First-principles data

formula & space group & system & theory & surface energy [J/m²] \\
\hline
cubic IrMnTe & F-43m, cubic & (331)-oriented surface & DFT-r2SCAN & 0.9 \\
PbSn2I6 & P-31m & (0001) surface & DFT-r2SCAN & 0.0 \\
tetragonal Al2TiGe & I-4m2, tetragonal & (111)-oriented surface & DFT (LDA) & 1.5 \\